First-principles data

Crystal, Space group, Method, Mean electron effective mass [m_e]
HfZrGe2O8, I-4m2, r2SCAN, 0.57
SrCl2·6H2O, P321, r²SCAN+rVV10, 0.47
CsPdI2Br6, C2, r²SCAN+rVV10, 1.60
Fe2OF3, Cmcm, r²SCAN+U, 4.90
Ba3B2S6, C2/c, r²SCAN+rVV10, 0.98
SbAsO4, P2_1/m, r²SCAN+rVV10, 0.96
CrTiTaO6, P-31c, r²SCAN+U, 1.70
Tl2UI4Br2, C2/m, r²SCAN+U, 7.40
KAsP2O8, P-3, r2SCAN, 1.40
BaW2O4(PO4)2, P2_1/c, r2SCAN, 5.90
NaCeMnWO6, R3m, r²SCAN+U, 5.80
Li4FeHfO6, C2, r²SCAN+U, 4.20